Simulation summary

[r2SCAN+rVV10//rev-vdW-DF2] atomic H on IrSi(011), Si termination, axis convention b < a < c, precovered by 19.1 Ir per nm², in-plane cell area 1.57 nm² (remark: the same calculation in rev-vdW-DF2 missed its lab check on clean surfaces): formation energy referenced to gas-phase H2 = -0.79 eV, ΔE_ads relative to the clean surface (positive = weaker adsorption) = -0.26 eV
[r2SCAN] ordered Mg0.5Zn0.5O (#26), Ce-for-Mg substitution (Ce_Mg), atomically ordered alloy: cerium Bader net charge at a total defect charge of +2 = 2.31 e, cerium Bader net charge at a total defect charge of +1 = 2.02 e
[rev-vdW-DF2] interstitial oxygen just below the ruthenium (0001) surface, O coverage 10.5 atoms/nm² (6 per cell), most weakly bound atom at its most stable site 2.15–4.3 Å below the surface, the rest staying adsorbed: vertical offset of O above the highest atoms of the clean substrate = -3.48 Å, O–Ru nearest-neighbour distance = 1.89 Å, distance from O to its nearest O neighbor in the adlayer = 5.57 Å, Bader charge on O = -0.92 e
[HSE06 on r2SCAN geometries] non-crystalline In-Zn oxide of metal composition In:Zn = 1:1, O atom (bonded to 3 In and 1 Zn; 3.81 Å from the defect) at an O vacancy (charge +2; the missing O was bonded to 2 In and 2 Zn; nearest metals Zn at 2.1 Å, Zn at 2.2 Å, In at 2.3 Å, In at 2.8 Å and In at 3.3 Å) (remark: such values missed their lab check; a learned potential made the glass): ¹⁷O quadrupolar coupling constant C_Q = -1.74 MHz
[rev-vdW-DF2] SiH2I/C54-TiSi2(111) (Si termination, C6H6 precoverage 1.7 nm⁻²), in-plane cell area 1.82 nm²: shortest interfacial Si–Ti bond, adsorbate Si to surface Ti = 2.59 Å, shortest bond from adsorbate Si to surface Si = 2.74 Å, shortest interfacial I–Si bond, adsorbate I to surface Si = 3.07 Å, adsorbate Si–H bond length = 1.51 Å, adsorbate Si–I bond length = 2.68 Å
[LAK ΔSCF on r2SCAN geometries] non-crystalline Ga-Zn oxide of metal composition Ga:Zn = 5:1, O atom (neighbours Ga at 1.81 Å (which has 4 O), Ga at 1.90 Å (3 O), Zn at 1.96 Å (4 O); 3.1 Å from the defect) at an O vacancy (charge 0; the missing O was bonded to 3 Ga; nearest metals Ga at 1.5 Å, Ga at 1.5 Å, Ga at 2.4 Å, Ga at 2.9 Å and Ga at 3.3 Å) (remark: not checked against measurements; a learned potential made the glass): O 1s BE shift vs. mean O BE of the defect-free film = -0.48 eV
[HSE06 on r2SCAN+rVV10 geometries] SnSSe stacked AbC BaC on a ZrS2 layer, its S side down and Se side up (S-Sn-Se), atomic planes listed from the bottom, A/B/C for anions, layers strained to share one in-plane unit cell (remark: not checked against measurements): zone-center VBM energy with the top-side vacuum level set to zero = -6.487 eV, share of the VBM partial charge density in layer 1 from the bottom = 0.00 %, share of the VBM partial charge density in layer 2 from the bottom = 100 %, CBM energy at the M point referenced to the top-surface vacuum level = -4.903 eV, fraction of the CBM state localized on layer 1 from the bottom = 41 %, fraction of the CBM state localized on layer 2 from the bottom = 59 %
[PBE0-D3(BJ) on r2SCAN+rVV10 geometries] hydrogenated amorphous silicon, with 10% H (modelled as H12Si108), reaction Si-Si + HBr → Si-Br + H-Si of one molecule with one Si-Si bond, lowest found in a search over such bonds (remark: barely checked against measurements; a learned potential made the glass; some cells of the glass have a lower form; probably about 0.2 eV too low, to judge by coupled cluster on molecules; the molecule may have easier ways to react; the attacked bond doesn't fully break): barrier height ΔE‡ relative to the infinitely separated molecule and glass = -0.13 eV
[PBEsol ΔSCF on r2SCAN+rVV10 geometries] fluorinated (001) surface of monoclinic HfO2 with a bridging F coverage of 7.6 nm⁻², F atom (bonded to C; F-C 1.37 Å; one of 3 alike) of intact adsorbed hexafluoroacetylacetone (enol), 0.95 nm⁻² coverage (remark: its lab check passed, but had no case like this; one of several forms of this termination; the surface is metastable, as it has a lower form; at best metastable, as a reacted form is lower): F 1s core-level binding energy (CLBE, from the surface's pre-adsorption vacuum level, aligned to one measured peak) = 692.90 eV
[PBE0-D3(BJ)//ωB97X-D3(BJ)] reactant complex of the gas-phase abstraction Ni(tmeda)Cl2 + F → Ni(CH3N(CH2)CH2CH2N(CH3)CH3)Cl2 + HF, doublet; tmeda: tetramethylethylenediamine (remark: not checked against measurements; spin-contaminated): enthalpy minus the summed enthalpies of the isolated reactants, all at 298 K = -185.0 kJ mol⁻¹
[HSE06 (partly with r2SCAN force constants) + T-matrix and Boltzmann transport] ZnTe (F-43m), F on Te's site, charge +1, F relaxed off the site, no free-carrier scattering, 1e20 defects/cm³, 300 K, relaxation-time approximation (remark: the same calculation in r2SCAN missed its lab check on dopants that give free carriers; the defect's scattering is probably a little low): frequency up to which the spectral thermal conductivity integrates to 50% of κ_lat = 0.85 THz, mean free path below which phonons carry 50% of the heat = 150 nm
[r2SCAN] non-crystalline In-Zn oxide of metal composition In:Zn = 1:2, O atom (bonded to 3 Zn; 2.63 Å from the defect) at an O vacancy (charge 0; the missing O was bonded to 3 Zn; nearest metals Zn at 1.5 Å, Zn at 1.7 Å, Zn at 1.7 Å, Zn at 2.9 Å and Zn at 3.2 Å) (remark: such values missed their lab check; a learned potential made the glass): ¹⁷O quadrupolar coupling constant C_Q = 4.78 MHz, asymmetry η_Q of the quadrupole coupling tensor = 0.22
[HSE06] complex of one oxygen vacancy and 2 hydrogen atoms near the interface of amorphous SiO2 with the β-Ga2O3(-201) substrate, 1.0 Å inside β-phase Ga2O3 from interface #1 (remark: one site in one model; not checked against measurements): total binding energy with respect to 2 isolated H atoms (positive = stable), with the charge state held at 0 = 5.90 eV, binding energy (positive if bound) relative to 2 free H atoms (Fermi level at the CBM of β-Ga2O3) = 5.90 eV
[PBEsol] substitutional Co at the Σ5(310)[001] symmetric tilt grain boundary in fcc Cu, 1 Co/(0.20 nm² GB), tension ⊥ GB, T = 0 K, fixed lateral cell, 40-site bicrystal, min. width 3.6 Å, GB–GB distance 12 Å, ε vs. clean bicrystal length, tension > 0: axial stress at an applied strain of 18% = 20.1 GPa, axial stress at an applied strain of 19.5% = 20.6 GPa
[HSE06] an O vacancy near the interface of orthorhombic Hf0.5Zr0.5O2(100) on amorphous Al2O3, 5.9 Å into the orthorhombic Hf0.5Zr0.5O2 from interface 1, at a site bonded to 1 Hf + 2 Zr, Fermi level at the VBM of orthorhombic Hf0.5Zr0.5O2, against O2 molecules (remark: one site in one model; not checked against measurements): formation energy, charge state +1 = 2.24 eV, formation energy, charge state 0 = 6.37 eV, formation energy, charge state -1 = 11.46 eV, formation energy, charge state -2 = 16.44 eV
[DD-PBE0 on HSE06 geometries] β-Si3N4 (P63/m), B on Si's site next to Si on N's site, charge +1, spin 1/2, on the N site with 3 Si at a mean 1.73 Å, about C1 symmetry, nucleus: N with 1 B at 1.51 Å and 2 Si at 1.74 to 1.75 Å, 2.78 Å from the atom with the most spin: ¹⁴N isotropic hyperfine coupling constant = 27.1 MHz, dipolar hyperfine coupling T of ¹⁴N (A∥ = A_iso + 2T) = 6.34 MHz, ¹⁴N nuclear quadrupole coupling constant = -1.89 MHz, site spin magnetisation (Voronoi-cell integration) = 0.123 electrons
[PBEsol] H–Si(100)(2×1) with one Si–H bond per dimer atom, band of the skeletal bend at Si bonded to B and three Si (mixed with the torsion of BH2 bonded to B; motion of the slab's own bonds; one mode per cell) at the reacting site after the step Si-H* + B2H6 → Si-B2H5* + H2, in-plane cell area of 1.2 nm² (remark: the product may have lower forms): vibrational frequency in the harmonic approximation = 442 cm-1
[ωB97M-V//PBE0-D3(BJ)] gas-phase reaction Ag(hfac)(NCMe) → Ag(hfac) + MeCN, NCMe: acetonitrile, hfac: hexafluoroacetylacetonato (remark: not checked against measurements): reaction free energy at 500 K and 1 bar = 24 kJ mol⁻¹, reaction free energy at 700 K and 1 bar = -5 kJ mol⁻¹
[r2SCAN] GaAs, Te-N pair (Te_As–N_As), charge +1, Cs symmetry, local vibrational mode: the 2nd highest of 3: Δω_harm (¹⁴N → ¹⁵N at the defect N) = -14.1 cm-1
[PBEsol at r2SCAN's lattice] 4H-SiC (#186), N-N pair (N_i–N_C), 4H host, defect with charge +1 and Cs point-group symmetry: length of the defect's N-C bond = 1.380 Å, d_avg(N–Si) for the defect N nearest to Si (2 Si neighbors) = 1.851 Å
[r2SCAN+rVV10] H-covered Ge(110), neutral In atom on Ge's site, A = 1.36 nm² per surface cell: average distance from the indium atom in the uppermost atomic layer to the host atoms bonded to it = 2.63 Å, average bond length between In in the second atomic layer and its host neighbors = 2.59 Å, d_mean of the In–host bonds, In in the 3rd atomic layer = 2.56 Å, mean In-host bond length in the third subsurface layer = 2.56 Å, mean bond length ⟨d(In–host)⟩ for In at a site in the 6th atomic layer = 2.56 Å, mean indium–host bond length in the top atomic layer without the H on that site = 2.56 Å
[PBEsol] W, Mo-vacancy complex (Vac_W–Mo_W), in the energetically most favorable arrangement on its migration route (remark: a rival form or path lies close; this method missed its lab check): defect relaxation volume = -5.8 Å^3
[DD-RSH-CAM] polar orthorhombic ZrO2, Si interstitial defect (Si_i) (remark: a lower state may be missing; this method missed its lab check): transition level ε(2-/0) measured from the VBM = 5.42 eV, transition level ε(2-/0) measured down from the CBM = 1.06 eV
[HSE06//r2SCAN+rVV10] hydroxylated α-Al2O3(1-102), with 4.1 terminal OH and 4.1 bridging OH per nm², after replacing 5.8 OH per nm² by Cl, 1.22 nm² cell (remark: a rebuilt layer, which a real surface needn't reach; the starting surface has a lower form): ΔE_vac vs. the unmodified surface (referenced to the potential deep in the slab) = 1.64 eV